Calculated properties

Na4Lu(CO3)3F (space group Cc) by DFT-r2SCAN => conduction-band effective mass along the bc-plane normal 0.69 mₑ, effective electron mass in the b direction 0.75 mₑ, m_e*[001] 0.77 mₑ
monoclinic HoPmK₂Te₄ (space group P2/m, #10) by r²SCAN+rVV10 => effective electron mass in the b direction 0.41 mₑ, effective mass of electrons along the crystallographic a axis 0.46 mₑ, effective mass of electrons along the ab-plane normal 0.78 mₑ
trigonal PdAgKF₆ (space group P312, #149) by DFT-r2SCAN => conduction-band effective mass parallel to the ab plane 11 mₑ, m_e*[001] 11 mₑ
orthorhombic FeBaSi₄O₁₀ (space group P2₁2₁2, #18) by r²SCAN+U => effective mass of electrons along the crystallographic a axis 0.51 mₑ, effective electron mass in the b direction 0.53 mₑ, m_e*[001] 0.56 mₑ
tetragonal Ca₂Sr₂BaF₁₀ (space group I4/mmm, #139) by DFT-r2SCAN => conduction-band effective mass parallel to the ab plane 0.69 mₑ, m_e*[001] 5.9 mₑ
Ba2CdSi2O7 (space group P-421m) by DFT-r2SCAN => conduction-band effective mass parallel to the ab plane 0.45 mₑ, m_e*[001] 0.60 mₑ
monoclinic TaRaKS₄ (space group P2₁/m, #11) by r²SCAN+rVV10 => effective electron mass in the b direction 0.74 mₑ, electron effective mass at 9° from the c axis 1.5 mₑ, m_e* (9° from a*) 3.9 mₑ
K2CuVCl6 (space group C2) by r²SCAN+U+rVV10 => m_e* (10° from a*) 1.1 mₑ, effective electron mass in the b direction 6.6 mₑ, electron effective mass at 10° from the c axis 7.4 mₑ